Calculations on In at a substitutional site (In_Si) in Si (silicon) (net charge -1 e) with PBEsol yield a separation between the indium atom and each of its 4 nearest silicon atoms of 2.50 Å and an In–Si bond-stretching stiffness for each of the 4 Si atoms closest to In of 7.5 eV/Å².

Calculations on In substituting for C (In_C) in 4H-silicon carbide in P63mc (4H structure, defect on C_h with net charge +2 and 3 unpaired electrons) with PBEsol (remark: its small supercell probably lowers the symmetry; from a small supercell, whose images affect the defect strongly) yield a separation between the indium atom and each of its 4 nearest silicon atoms of 2.35 Å and an In–Si bond-stretching stiffness for each of the 4 Si atoms closest to In of 11.9 eV/Å².